Within DFT-r2SCAN, Sc2CS [P63/mmc] is found to have a ΔHf of -1.54 eV/atom.

La4Ag3AuTe8 [P1] was studied in DFT-r2SCAN, where its computed energy gap equals 0.88 eV.

Pd5AgHg2 [I4/mmm] was studied in DFT-r2SCAN, where its volume per atom equals 16.4 Å³ per atom.

Sc4SbSeBr4 [P-3m1] was studied in DFT-r2SCAN, where its second-highest principal plasma energy divided by the highest equals 1, its flat-surface absorptance averaged over the solar spectrum equals 64 %, its daylight transmittance at a film thickness of 200 nm equals 1 %, its −ε′/ε″ (555 nm) equals 0.00, its reflectivity R(λ = 555 nm) equals 21 % and its absolute reflectance anisotropy between polarizations at 555 nm equals 22 points.